formula, symmetry, case, functional, remark, ΔE_sub [eV]
Cu4O3, I41/amd, "Br substituting for O (site 1 of 2), 1 in 12", PBEsol, doubtful: it relaxed to a cell whose proportions differ from the given one's by over 8%, 2.06